formula & case & functional & highest occupied level of the slab (before the step, relative to vacuum) [eV] & lowest unoccupied level of the slab (before the step, relative to vacuum) [eV] & change in the cell's outward dipole (at the transition state, from the surface before the step) [e Å] \\
\hline
α-cristobalite SiO2(101) with 4.9 single silanols per nm² & reaction O-Ta(NMe2)4* + H2 → O-TaH(NMe2)3* + HNMe2 (co-reactant's ligand exchange; following O-H* + Ta(NMe2)5 → O-Ta(NMe2)4* + HNMe2; the grafted Ta is bonded to one O of the surface), 1.63 nm² cell & r2SCAN+rVV10 & -5.08 & -1.26 & 0.12 \\